Ba₂VO₄ [I4/mmm], biaxial ε_∥ = +2%, (100) plane
functional: MACE-MPA-0 (machine-learned potential)
frequency of the lowest Γ-point optical mode (negative values denote imaginary frequencies): 84.32 1/cm

SrCdF4 [I41/a]
functional: r²SCAN
frequency of the lowest Γ-point optical mode (negative values denote imaginary frequencies): 32.32 1/cm
relative permittivity ε_r (electronic contribution, averaged over directions): 2.387
polarization-averaged long-wavelength refractive index: 1.545
extraordinary minus ordinary refractive index: 0.002

AgTlGeSe₄ [I4̄]
functional: PBEsol
frequency of the lowest Γ-point optical mode (negative values denote imaginary frequencies): 45.27 1/cm

BaMgAg₂Al₂ [P3̄m1]
functional: PBEsol
frequency of the lowest Γ-point optical mode (negative values denote imaginary frequencies): 66.47 1/cm

NaRhGa [P4/nmm]
functional: HSE06
frequency of the lowest Γ-point optical mode (negative values denote imaginary frequencies): 107.7 1/cm

CaHfIrAl [F4̄3m]
functional: vdW-DF3-opt1
frequency of the lowest Γ-point optical mode (negative values denote imaginary frequencies): 126.8 1/cm

Ca₂Ge [Fm3̄m]
functional: optB86b-vdW
frequency of the lowest Γ-point optical mode (negative values denote imaginary frequencies): 161.8 1/cm

Al3InSe4 [Pm-3m], -0.8% uniaxial strain along [110]
functional: HSE06
frequency of the lowest Γ-point optical mode (negative values denote imaginary frequencies): 55.01 1/cm

MgZn2AsClI2 [Pm]
functional: r²SCAN
frequency of the lowest Γ-point optical mode (negative values denote imaginary frequencies): 32.77 1/cm
relative permittivity ε_r (electronic contribution, averaged over directions): 4.703
polarization-averaged long-wavelength refractive index: 2.169

L21 Co₂MnTi
functional: r²SCAN
remark: doubtful
frequency of the lowest Γ-point optical mode (negative values denote imaginary frequencies): 228.8 1/cm

VCr₂ [Fd3̄m], keeping the NbCr₂ lattice
functional: r²SCAN
remark: doubtful
frequency of the lowest Γ-point optical mode (negative values denote imaginary frequencies): 174.8 1/cm

delta-GaSe [P6₃mc], ε = +2% along [11̄00], all other strain components zero
functional: r2SCAN+D3(BJ)
frequency of the lowest Γ-point optical mode (negative values denote imaginary frequencies): 11.67 1/cm

BaLaCa₂Pt [P4/mmm]
functional: PBEsol
frequency of the lowest Γ-point optical mode (negative values denote imaginary frequencies): 39.31 1/cm

MgZnIn [P6̄2m]
functional: HSE06
frequency of the lowest Γ-point optical mode (negative values denote imaginary frequencies): 61.71 1/cm

B2 PdAl [Pm3̄m], biaxial ε_∥ = +2.4%, (001) plane
functional: SG4
remark: doubtful: the k-mesh, or the interpolation on it, may be too coarse
frequency of the lowest Γ-point optical mode (negative values denote imaginary frequencies): 228.9 1/cm

Co2NiAl [P4/mmm], at 6 GPa
functional: PBEsol
frequency of the lowest Γ-point optical mode (negative values denote imaginary frequencies): 199.2 1/cm

TlGeI₃ [R3̄]
functional: HSE06
frequency of the lowest Γ-point optical mode (negative values denote imaginary frequencies): 13.84 1/cm

BiOI [C2/m]
functional: HSE06+D3(BJ)
frequency of the lowest Γ-point optical mode (negative values denote imaginary frequencies): 42.90 1/cm

Sr₂Ir₂AlSi [P4mm], biaxial ε_∥ = -4.5%, (001) plane
functional: r²SCAN
frequency of the lowest Γ-point optical mode (negative values denote imaginary frequencies): 95.18 1/cm

cinnabar-type HgSe [P3₂21], +3% biaxial strain in (112̄0), no Poisson relaxation
functional: rVV10
frequency of the lowest Γ-point optical mode (negative values denote imaginary frequencies): 26.35 1/cm

Cu2InGaTe4 [I-42m]
functional: N12
frequency of the lowest Γ-point optical mode (negative values denote imaginary frequencies): 50.74 1/cm

ordered LiMgIn₀.₅Ga₀.₅O₃ [C2]
functional: r²SCAN
frequency of the lowest Γ-point optical mode (negative values denote imaginary frequencies): 165.4 1/cm

RbKZnO₂ [I4mm]
functional: PBEsol
frequency of the lowest Γ-point optical mode (negative values denote imaginary frequencies): 68.48 1/cm
relative permittivity ε_r (electronic contribution, averaged over directions): 2.957
average lattice thermal conductivity at 300 K: 1.605 W m-1 K-1
phonon thermal conductivity perpendicular to the c-axis at 300 K: 1.508 W m-1 K-1
lattice thermal conductivity κ_L along c at 300 K: 1.799 W m-1 K-1
average κ_L at 300 K (isotopically pure): 1.610 W m-1 K-1

CdZn₂In₂O₆ [R3m], at 5 GPa
functional: PBEsol
frequency of the lowest Γ-point optical mode (negative values denote imaginary frequencies): 36.42 1/cm